{"compound": "tetragonal CoAl2Se4", "space_group": "I-42m, tetragonal", "method": "r²SCAN+rVV10", "maximum local magnetic moment [μB]": 2.36, "μ_0M [T]": 0.00, "E(lowest non-FM order) − E(FM) [meV per magnetic atom]": -13}
{"compound": "orthorhombic Cu2MnHfS4", "space_group": "Pmn2_1, orthorhombic", "method": "r²SCAN+rVV10", "maximum local magnetic moment [μB]": 4.02, "μ_0M [T]": 0.00, "E(lowest non-FM order) − E(FM) [meV per magnetic atom]": -148.9}
{"compound": "hexagonal GaVO3", "space_group": "P6_3/mmc, hexagonal", "method": "HSE", "maximum local magnetic moment [μB]": 1.62, "μ_0M [T]": 0.45, "E(lowest non-FM order) − E(FM) [meV per magnetic atom]": 0.0}
{"compound": "Sc2Mn5", "space_group": "P1", "method": "r²SCAN", "maximum local magnetic moment [μB]": 3.79, "μ_0M [T]": 0.00, "abs(P(E_F)) [%]": 0.00, "E(lowest non-FM order) − E(FM) [meV per magnetic atom]": -197}
{"compound": "LiCuMgCrO4", "space_group": "P2/m", "method": "r²SCAN+U", "remark": "the magnetic order is undecided", "maximum local magnetic moment [μB]": 2.44, "μ_0M [T]": 0.11, "E(lowest non-FM order) − E(FM) [meV per magnetic atom]": -28}
{"compound": "SrMo2O6", "space_group": "P1", "method": "r²SCAN", "maximum local magnetic moment [μB]": 0.26, "μ_0M [T]": 0.00, "abs(P(E_F)) [%]": 13}
{"compound": "BiNbReO6", "space_group": "R3", "method": "HSE", "maximum local magnetic moment [μB]": 1.36, "μ_0M [T]": 0.00, "E(lowest non-FM order) − E(FM) [meV per magnetic atom]": -90}
{"compound": "MnS2", "space_group": "R-3m", "method": "r²SCAN+rVV10", "maximum local magnetic moment [μB]": 2.92, "μ_0M [T]": 0.00, "E(lowest non-FM order) − E(FM) [meV per magnetic atom]": -5, "observed": "MnS2 (pyrite, Pa-3): ordered moment 5 μB (for Mn)"}